DFT results

Substitutional Fe on the Mn site ($\mathrm{Fe_{Mn}}$) in ilmenite CoMnO$_{3}$ (on 1 of 8 sublattice sites) was studied in optPBE-vdW (remark: doubtful: it includes the strain energy of another functional's geometry), where its substitution energy equals 1.52 eV.
The (100) surface of Ti2Pt2In (P4/mbm) (7.4 Å film) was studied in r²SCAN+SOC, where its surface formation energy equals 1.98 J m-2.
Within HISS, a (0001)-oriented slab of Mg$_{2}$CuAl (roughly 13 angstroms thick, using the ordered phase's crystallographic axes, outermost magnesium atoms replaced by cadmium) is found to have a calculated band gap of 0.00 eV.
Within MGGAC, the (100) surface of TiTaNb (I4mm) (8.2 Å film) is found to have a work function φ of 3.58 eV.
Within LDA+U, the (010) surface of K$_{2}$VCl$_{3}$F (Immm, no. 71) (12.2 Å thick film) (remark: not the ground state) is found to have an electron affinity (EA) of 2.06 eV.
A neutral W antisite on the Ta site ($\mathrm{W_{Ta}}$) (site 1 of 2) in V$_{2}$WTa$_{2}$C$_{5}$ (R3m, no. 160) (40-atom host supercell) was studied in r²SCAN, where its average nearest-neighbor outward relaxation at the defect site equals -0.018 Å and its largest atomic shift in the host crystal equals 0.103 Å.
Within rMS-RPBEl, MgZr3Ti2 (P4/mmm) (remark: doubtful: it includes the strain energy of another functional's geometry) is found to have a formation energy of 0.02 eV per atom.
The (110) surface of Ti$_{2}$Pd$_{2}$InBi (I-42d, no. 122) (8.8 Å thick film) was studied in r²SCAN, where its work function φ equals 4.04 eV.